{"formula": "Y6Ag3AuIn2", "sg": "I4mm, no. 107", "xc": "optB86b-vdW", "remark": "doubtful: it includes the strain energy of another functional's geometry", "energy of mixing ΔE_mix (reference states: Y3Ag2In and Y3Au2In, both in space group P4/mmm) [meV per atom]": -2.283}